DFT results

S2Si (110) [Pna21, No. 33], film 13.9 angstroms in thickness / PBEsol / electron affinity 5.00 eV
AgInMg2Se4 (010) [Cm, No. 8], film 6.4 angstroms in thickness / BLYP / electron affinity 3.90 eV
SnSeTe [Pnma], (010) surface, 6.0 Å film / HSE06 (remark: doubtful: this k-mesh is coarse for a metal) / electron affinity 4.41 eV
BaCd2Cs2O4 (010) [C2/m, No. 12], film 4.0 angstroms in thickness / rVV10 / electron affinity 1.76 eV
AsGaInN (110) [Pmc21, No. 26], film 9.9 angstroms in thickness / r2SCAN / electron affinity 4.46 eV
CaCl6Mn, two-dimensional (2D) nanosheet / WC / electron affinity 5.83 eV
CuO3V (010) [Cm, No. 8], film 7.8 angstroms in thickness / vdW-DF2 / electron affinity 5.33 eV
ordered BaCd0.5Zn0.5OS (11-20) [P3m1, No. 156], film 6.1 angstroms in thickness / PBEsol / electron affinity 2.36 eV
CuFrO2 (100) [Cmcm, No. 63], film 13.7 angstroms in thickness / PBEsol / electron affinity 2.98 eV
CdZn4S2Te3 [Cm], (010) surface, 6.2 Å film / optPBE-vdW / electron affinity 3.90 eV
F6HgPb2 (001) [Immm, No. 71], film 12.2 angstroms in thickness / HSE06 / electron affinity 2.80 eV
Be2SnSiP4 [I-4], (100) surface, 13.1 Å film / LDA / electron affinity 4.96 eV